Simulation summary

Crystal, Method, Energy difference ΔE with respect to the starting configuration [eV]
"Si: silicon with 3 Si removed, in charge state −1, structure 8b6628", PBEsol, 0.00